First-principles data

Calculations on hexagonal cesium yttrium manganese oxide CsYMn2O6 (P-6m2, hexagonal) (constrained to the RbYMn2O6 lattice) with DFT (PBE) yield an electronic density of states near the Fermi level (within about 0.2 eV) of 0.185 states/eV per atom, a spin polarisation in the vicinity of the Fermi level of 21.46 % and a max. atomic spin moment ms of 2.608 Bohr magnetons.